Q: What does r²SCAN+U give for Li2NiMn2TiO8 [C2/m, no. 12]?
A: The net magnetization is 0.00 μ_B/atom.

Q: What does r²SCAN+U give for FePt2AuO6 [Cmmm, no. 65]?
A: The net magnetization is 0.00 μ_B/atom.

Q: What does r2SCAN meta-GGA give for ErMoO4 [P4/nmm, no. 129] (remark: 4f moments left out)?
A: The net magnetization is 0.00 μ_B/atom.

Task: estimate the HSEsol result for SrLa2Se4 [P2/m, no. 10].
Answer: net magnetization 0.00 μ_B/atom

Task: estimate the r2SCAN meta-GGA result for Cs2AlHF4 [P4/mmm, no. 123].
Answer: net magnetization 0.00 μ_B/atom

Task: estimate the DFT (PBE) result for Na2CoO3 [Cmc2_1, no. 36].
Answer: net magnetization 0.00 μ_B/atom

Q: What does r2SCAN meta-GGA give for ErTh3As4 [Pm-3m, no. 221] (remark: 4f moments left out)?
A: The net magnetization is 0.00 μ_B/atom.

Q: What does r2SCAN meta-GGA give for KTlAl2O4 [P222_1, no. 17]?
A: The net magnetization is 0.00 μ_B/atom.

Q: What does r2SCAN meta-GGA give for FePdF5 [P2_1/c, no. 14] (remark: the magnetic order is undecided)?
A: The net magnetization is 0.00 μ_B/atom.

Task: estimate the r2SCAN meta-GGA result for Lu2Pt6B [P4/mmm, no. 123].
Answer: net magnetization 0.00 μ_B/atom

Task: estimate the DFT (PBE) result for HoSI [R-3m, no. 166] (remark: 4f moments left out).
Answer: net magnetization 0.00 μ_B/atom

Q: What does r²SCAN+rVV10 give for pyrite-type PtSb2?
A: The net magnetization is 0.00 μ_B/atom.

Q: What does r2SCAN meta-GGA give for TlYI4 [P2_1/c, no. 14]?
A: The net magnetization is 0.00 μ_B/atom.

Q: What does r²SCAN+U give for ThVF6 [Fm-3m, no. 225] (remark: the magnetic order is undecided)?
A: The net magnetization is 0.00 μ_B/atom.

Task: estimate the r2SCAN meta-GGA result for TiCuSi [Pnma, no. 62].
Answer: net magnetization 0.00 μ_B/atom

Task: estimate the HSE06 hybrid DFT result for Ca2Ge3O8 [R-3m].
Answer: net magnetization 0.00 μ_B/atom

Task: estimate the r²SCAN+U result for Y2MgVO6 [P21/c].
Answer: net magnetization 0.10 μ_B/atom

Task: estimate the r2SCAN meta-GGA result for V6Co5Ge5 [I-4, no. 82].
Answer: net magnetization 0.06 μ_B/atom

Q: What does r2SCAN meta-GGA give for NaLiThTeO6 [P4_2/m, no. 84]?
A: The net magnetization is 0.00 μ_B/atom.

Q: What does DFT (PBE) give for HoBi2O4I [P4/mmm] (remark: 4f moments left out)?
A: The net magnetization is 0.00 μ_B/atom.

Q: What does DFT (PBE) give for NaTl2TaS4 [Ama2, no. 40]?
A: The net magnetization is 0.00 μ_B/atom.

Task: estimate the r²SCAN+U result for SrLaVO4 [C2, no. 5].
Answer: net magnetization 0.00 μ_B/atom

Q: What does r²SCAN+rVV10 give for InAlSe2 [I4/mcm]?
A: The net magnetization is 0.00 μ_B/atom.

Q: What does DFT (PBEsol) give for RbLiMnO2 [Amm2, no. 38]?
A: The net magnetization is 0.00 μ_B/atom.